{"formula": "free pair of neutral lithium and magnesium atoms", "case": "lowest-lying state found, measured from the free-atom dissociation limit", "xc": "scalar-relativistic MP2", "remark": "not checked against measurements", "interatomic potential at 2 Å [eV]": 1.496, "interatomic potential at 2.2 Å [eV]": 0.795, "interatomic potential at 2.4 Å [eV]": 0.372, "interatomic potential at 2.6 Å [eV]": 0.139}
{"formula": "ruthenium", "sg": "P6_3/mmc, no. 194", "case": "Au impurity on the (0001) surface, close-packed type A step with a fourfold microfacet, unreconstructed (01-19) vicinal slab, step types alternating between A and B, terraces of mean width 10.5 Å, 8.1 Å of step length per Au atom, taking Au substituted for a topmost-layer Ru at mid-terrace as the energy zero", "xc": "r2SCAN+rVV10 on rescaled PBEsol geometries", "remark": "not checked against measurements", "substitutional site energy at a step-edge Ru position [eV]": -0.30, "site energy E_site of an impurity substituting for an outermost-layer Ru atom at the bottom of the step [eV]": 0.49, "site energy of the solute adsorbed at the step, with a bulk reservoir for the extra ruthenium atom [eV]": -0.21, "energy of the terrace adatom site, with the extra Ru atom at its bulk chemical potential [eV]": 0.59}
{"formula": "dissociative ionization of gaseous SiOCl(OH) to SiOCl⁺ + OH + 2e⁻ by electron impact", "xc": "ωB97M-V//ωB97X-D3(BJ)", "remark": "not checked against measurements", "thermochemical reaction threshold ΔE(0 K) [eV]": 14.52}
{"formula": "the gas-phase dissociative ionization e⁻ + InMe2(OMe) → InMe(OMe)⁺ + CH3 + 2 e⁻", "xc": "ωB97M-V//ωB97X-D3(BJ)", "remark": "not checked against measurements", "thermochemical reaction threshold ΔE(0 K) [eV]": 9.24}